According to r2SCAN+D3(BJ), C4H8N10O8 (#2) (under 2 GPa) (remark: doubtful) has a hole mass (harmonic mean over directions) of 4.175 m_e.

According to r2SCAN, CaSr2Cl6 (#12) has a median energy of the optical transitions of 9.879 eV.

According to PBEsol, Sn3WS4Se4 (#160) has a density of states within about 0.4 eV of the Fermi level of 0.431 states/eV per atom.

According to PET-OMAD-S (machine-learned potential), PbAlTi6 (#187) has a volume of 17.1 Å³ per atom.

According to SevenNet-l3i5 (machine-learned potential), Au2LiF4 (#227) has a formation energy of -1.25 eV per atom.

According to r2SCAN, KMgBiI6 (P312) (+1.5% biaxial strain in the (0001) plane) (remark: doubtful) has a mean electron effective mass of 1.11 electron masses.

According to PBEsol, Ru2Si (#194) has a volume of 13.0 Å³ per atom.

At the HSE06 level, ordered Hf0.5Zr0.5CoB3 (#12) (cell parameters taken from HfTiCo2B6) shows a density of states within about 0.4 eV of the Fermi level of 0.118 states/eV per atom.

At the r2SCAN level, FeLa2BaS5 (#140) ((101)-layered antiferromagnetic order) shows a computed band gap of 0.31 eV.

According to GW (G0W0 from HSE06), C7H3ClN2O2 (#2) (under 1.5 GPa) has a computed smallest direct gap of 5.804 eV.

At the AM05 level, perovskite MgKF3 (#221) shows a computed band gap of 7.03 eV.

At the r2SCAN level, Co2CrTe4 (#12) (cell parameters taken from CrRh2Te4) shows a density of states within about 0.2 eV of the Fermi level of 0.398 states/eV per atom, a spin polarisation near the Fermi level of 61.62 % and a largest spin moment on one atom of 3.110 μB.